Simulation summary

Compound, Symmetry, measured, Method, Remark, Result
gamma-BrCu, -, "C11 = 43.5 GPa, C12 = 34.9 GPa, C44 = 14.7 GPa", PBEsol+D3(BJ), doubtful, polycrystalline shear modulus in the Voigt-Reuss-Hill approximation 10.68 GPa; isotropic Young's modulus in the Voigt–Reuss–Hill (VRH) scheme 30.42 GPa; single-crystal elastic constant C11 74.44 GPa; single-crystal elastic constant C12 63.03 GPa; single-crystal elastic constant C44 16.23 GPa; ν_VRH 0.424
MoTi, No. 166, -, DFT-PBE, -, volume 16.3 Å3/atom